DFT results

cyclo[CCCH$_{2}$CH$_{2}$CCCH$_{2}$CH] surface species on iridium (111); rev-vdW-DF2; net QTAIM charge on the adsorbate -0.56 e; adsorbate-induced work function change, one adsorbate per 1.03 nm² -1.23 eV; highest-frequency harmonic mode of the adsorbate 2996 cm-1